Calculated properties

Formula & System & Theory & Remark & Energy change on adsorption of the intact molecule (negative if bound) [eV] \\
\hline
monoclinic HfO₂(-111) hydroxylated to 2.3 OH/nm² at terminal sites and 2.3 OH/nm² at bridging sites & bis(ethylcyclopentadienyl)ruthenium adsorbed on a full inhibitor layer of (dimethylamino)trimethylsilane (bound by SiMe3(NMe2) + H* → SiC3H9* + C2H7N; 3.1 per nm²), supercell area of 1.31 nm² & HSE06-D3(BJ)//r²SCAN+rVV10 & not checked against measurements; crowded by its periodic images & -0.73 \\
bare (111) face of rhodium & bis(ethylcyclopentadienyl)ruthenium adsorbed on a full inhibitor layer of (dimethylamino)trimethylsilane (bound by SiMe3(NMe2) → SiC5H14N* + ½ H2; 2.0 per nm²), supercell area of 0.99 nm² & rev-vdW-DF2//r²SCAN+rVV10 & not checked against measurements; crowded by its periodic images; its electronic state is in doubt; r2SCAN+rVV10's magnetism here may be an artefact & -0.96 \\
bare (111) face of platinum & MoCl5 adsorbed on a full inhibitor layer of butanal (bound by butanal → C4H7O* + ½ H2; 5.4 per nm²), less one molecule per cell,, supercell area of 1.67 nm² & optB88-vdW//r²SCAN+rVV10 & not checked against measurements; it binds more strongly between the inhibitors; the adsorbed precursor is ionized, so this holds only at about one per cell; the reference layer relaxed to a lower form & -0.97 \\
bare C54-phase TiSi₂(001) & H2 adsorbed on a full inhibitor layer of ethanol (bound by EtOH → C2H5O* + H*; 5.1 per nm²), supercell area of 1.57 nm² & rev-vdW-DF2//r²SCAN+rVV10 & r2SCAN+rVV10 missed its lab check on layers' densities and losses; the reference surface relaxed to a lower form; the slab has a lower form & -0.04 \\